Computed values

1. CaF2 (Fm-3m), neutral calcium vacancy (V_Ca), 24-atom cell: LDA total magnetization of the cell 2 μ_B, highest spin moment of any atom 0.183 μ_B
2. Sn3N4 (P31c), C substituting for N (site 2 of 4), 1 in 16: BLYP (remark: doubtful) total magnetization of the cell 0.998 μ_B, highest spin moment of any atom 0.382 μ_B
3. D019 AlTi3, manganese substitutional on titanium (Mn_Ti), 1 in 18: revPBE (remark: doubtful: the moment doesn't fit the electron count, so bands are partly filled on this k-mesh) total magnetization of the cell 2.131 μ_B, highest spin moment of any atom 2.414 μ_B
4. ordered MoS0.25Se1.75 (P3m1), neutral molybdenum vacancy (V_Mo) (site 4 of 4), 36-atom cell: r2SCAN+D3(BJ) (remark: doubtful: the moment doesn't fit the electron count, so bands are partly filled on this k-mesh) total magnetization of the cell 0.750 μ_B, highest spin moment of any atom 0.131 μ_B
5. ordered MoS0.25Se0.75Te (P3m1), neutral molybdenum on the selenium site (Mo_Se) (site 3 of 3), 48-atom cell: rVV10 (remark: doubtful) total magnetization of the cell 0.110 μ_B, highest spin moment of any atom 0.039 μ_B
6. alpha-CdSO4 (Pmn21), neutral S-on-Cd antisite, 24-atom cell: PBEsol total magnetization of the cell 2 μ_B
7. CrSe2 (P63/mmc), neutral Cr vacancy, under +1% of biaxial strain in the (0001) plane, 24-atom cell: LDA (remark: doubtful: the moment doesn't fit the electron count, so bands are partly filled on this k-mesh) total magnetization of the cell 2.908 μ_B, highest spin moment of any atom 1.015 μ_B
8. BaI2 (P31m), neutral Ba vacancy (site 1 of 2), 27-atom cell: r2SCAN total magnetization of the cell 2 μ_B, highest spin moment of any atom 0.185 μ_B
9. NiO (R-3m), gold substitutional on nickel (Au_Ni), 1 in 14: PBEsol total magnetization of the cell 1.003 μ_B, highest spin moment of any atom 1.271 μ_B
10. ordered Ge0.5Si2.5N4 (Pm), neutral silicon vacancy (V_Si) (site 5 of 5), 28-atom cell: PBE total magnetization of the cell 1.989 μ_B, highest spin moment of any atom 0.346 μ_B
11. SnC (P3m1), N substituting for C (site 1 of 5), 20% N: PBEsol (remark: doubtful) total magnetization of the cell 0.000 μ_B, highest spin moment of any atom 0.000 μ_B
12. ordered Hf0.75Zr0.25O2 (Pmm2), nitrogen substitutional on oxygen (N_O) (site 2 of 6), 1 in 16: r2SCAN total magnetization of the cell 1 μ_B, highest spin moment of any atom 0.575 μ_B
13. ordered Sc0.125Ga0.5Al0.375N (Pm), neutral nitrogen vacancy (V_N) (site 1 of 8), 32-atom cell: LDA (remark: doubtful: the moment doesn't fit the electron count, so bands are partly filled on this k-mesh) total magnetization of the cell 0.761 μ_B, highest spin moment of any atom 0.171 μ_B
14. ordered Mg0.8Cd0.2O (I4/m), copper substitutional on cadmium (Cu_Cd), 1 in 4: vdW-DF-cx total magnetization of the cell 1 μ_B, highest spin moment of any atom 0.543 μ_B
15. HfZrSi2O8 (I-4m2), Al substituting for Si (site 1 of 2), 12.5% Al: PBE (remark: doubtful: the moment doesn't fit the electron count, so bands are partly filled on this k-mesh) total magnetization of the cell 0.773 μ_B, highest spin moment of any atom 0.041 μ_B
16. Y5LaO9 (Cm), strontium substitutional on yttrium (Sr_Y) (site 3 of 5), 20% Sr: PBE total magnetization of the cell 1 μ_B, highest spin moment of any atom 0.277 μ_B
17. ordered NaTa0.5Nb0.5O3 (R3), cadmium substitutional on sodium (Cd_Na) (site 2 of 2), 1 in 6: HSE06 (remark: doubtful) total magnetization of the cell 0.333 μ_B, highest spin moment of any atom 0.110 μ_B
18. GeHf5N8 (Pm), carbon substitutional on nitrogen (C_N) (site 4 of 8), 12.5% C: PBEsol total magnetization of the cell 1 μ_B, highest spin moment of any atom 0.359 μ_B
19. InAlO3 (R32), N substituting for O (4-fold site), 4.17% N: PBE+D3 total magnetization of the cell 1 μ_B, highest spin moment of any atom 0.800 μ_B
20. ordered In0.75Ga0.25Se (P3m1), mercury substitutional on gallium (Hg_Ga), 1 in 4: LDA (remark: doubtful) total magnetization of the cell 0.000 μ_B, highest spin moment of any atom 0.000 μ_B
21. SnTiPb2O6 (I4mm), neutral interstitial oxygen (O_i), 30-atom cell: PBEsol total magnetization of the cell 2 μ_B
22. AlRhO3 (P63/mmc), nitrogen substitutional on oxygen (N_O) (4-fold site), 5.56% N: LAK total magnetization of the cell 1 μ_B, highest spin moment of any atom 0.211 μ_B
23. ordered Mg0.5Zn0.5O (P3m1), neutral zinc vacancy (V_Zn) (site 3 of 3), 48-atom cell: PBEsol (remark: doubtful: the moment doesn't fit the electron count, so bands are partly filled on this k-mesh) total magnetization of the cell 1.848 μ_B, highest spin moment of any atom 0.230 μ_B
24. ZnIn2S4, Bi substituting for Zn in a sheet, under +1.2% of biaxial strain in its plane, 1 in 4: PBE+D3(BJ) (remark: doubtful) total magnetization of the cell 0.188 μ_B, highest spin moment of any atom 0.010 μ_B